Calculated properties

DD-PBE0 on HSE06 geometries gives Nb on Hf's site next to Sr on Hf's site in monoclinic HfO2 (P21/c) (charge 0, spin 1/2, about C1 symmetry, nucleus: Hf with 7 O at 1.97 to 2.41 Å, 2.09 Å from the atom with the most spin) (remark: this charge is never the stable one; the isotropic part lacks core polarization) an isotropic hyperfine coupling constant of ¹⁷⁷Hf of -23.3 MHz and a ¹⁷⁷Hf anisotropic hyperfine parameter b (A∥ = a + 2b) of -0.98 MHz.